Calculated properties

cubic Co₄KSb₁₂ in No. 204 by DFT (PBEsol) => volumetric mass density 7.74 g cm⁻³, ΔE vs. competing phases -5 meV per atom, total density of states (TDOS) at EF 0.48 per eV per atom